Simulation summary

r²SCAN predicts that ilmenite-type CuVO3 [R-3] (at 300 K) has a lattice component of thermal conductivity (κl) of 4.1 W/m·K, a lattice thermal conductivity κ_pure of isotopically pure material of 4.1 W/m·K, a polycrystalline lattice thermal conductivity (100 nm grain size) of 3.2 W/m·K, a thermal diffusivity due to phonons of 1.3 mm²/s, an isochoric volumetric heat capacity of 3.24 MJ/(m³ K) and an anharmonic phonon line width in % of frequency (heat-capacity-weighted average) of 3.8.

r²SCAN predicts that Rb2PdH4 [#136] has a total (electronic + ionic) dielectric constant of 5.5.

r²SCAN gives Al2SnO4 [#40] an energy above the convex hull of 82 meV atom⁻¹, a cohesive energy of 5.80 eV per atom, a ρ of 3.99 g/cm3 and a DFT+SOC formation energy of -2.678 eV per atom.

HSE predicts that InRuO4 [#14] has an electronic dielectric constant of 7.61, a n of 2.76, a birefringence of 0.341, a reflectance in the transparent region below the gap of 0.219 and an electronic polarizability of 11.5 Å³ per formula unit.